monoclinic Ga₂O₃, beryllium-tin pair (Be(Ga)–Sn(Ga)), charge +1, spin 1/2, on the Ga site with 4 O at a mean 1.84 Å and the Ga site with 6 O at a mean 2.00 Å, about Cs symmetry, nucleus: Sn with 6 O at 2.02 to 2.09 Å, part of the defect, 3.58 Å from the atom with the most spin by HSE06 hybrid DFT → site spin magnetisation (Voronoi-cell integration) 0.000 electrons